First-principles data

## missing O atom with Cl added, near the boundary of amorphous HfO2 on amorphous SiO2, a-HfO2 side of interface 1, d = 2.7 Å
HISS results
remark: one site in one model; includes a wider rearrangement of the stack; a lower structure may be missing; not checked against measurements
ΔE_pass relative to Cl2 molecules, E_F at mid-gap of a-HfO2 (negative = exothermic): -0.61 eV
passivation energy relative to HCl less 1/2 H2, E_F at midgap of amorphous HfO2 (negative if exothermic): 0.41 eV

## Si DB (back bonds: 2 Si, 1 O) + Cl near the SiO2/Si(001) interface, 1.3 Å on the silicon side of interface no. 1
r²SCAN results
remark: one site in one model; the site was built around H, so may be tight; a lower structure may be missing; not checked against measurements
energy change on passivation, with atoms exchanged with Cl2 molecules and the Fermi level at the centre of the silicon band gap (negative if energy is released): -3.11 eV
passivation reaction energy ΔE_r (products minus reactants, HCl source, 1/2 H2 by-product, E_F at mid-gap of Si): -2.14 eV